- CsNiPdF6 (C2): r2SCAN+U effective hole mass parallel to a 7.4 m_0
- U2O2Cl5 (Cmmm): r2SCAN+U b-axis hole mass m_h,b 1.9 m_0, effective hole mass parallel to a 4.9 m_0
- TlCrSnBr6 (P312): r2SCAN+U+rVV10 in-plane (ab) hole effective mass 4.5 m_0, m_h* along c 6.0 m_0
- Tl2TcI4Br2 (C2/m): r2SCAN+rVV10 b-axis hole mass m_h,b 0.53 m_0, m_h* along c 0.76 m_0
- NaCa2LaS4 (P2/m): DFT (r2SCAN) hole mass 11° off [101] 0.76 m_0, hole mass 10° off [10−1] 2.0 m_0, b-axis hole mass m_h,b 2.5 m_0
- PuSnBr5 (P21/m): r2SCAN+rVV10 effective hole mass parallel to a 10 m_0, b-axis hole mass m_h,b 31 m_0
- Dy5Ho3N8 (R-3m): DFT (r2SCAN) in-plane (ab) hole effective mass 0.46 m_0, m_h* along c 0.47 m_0
- C12H13Br2OP (Cc): r2SCAN+rVV10 hole mass 6° off [10−1] 5.7 m_0, hole mass 9° off [101] 28 m_0, b-axis hole mass m_h,b 36 m_0